As substituting for Se in SnSSe (space group P-3m1) (1 in 8) was studied in MACE-MPA-0 (machine-learned potential) (remark: doubtful: it includes the strain energy of another functional's geometry), where its substitutional energy equals 1.41 eV.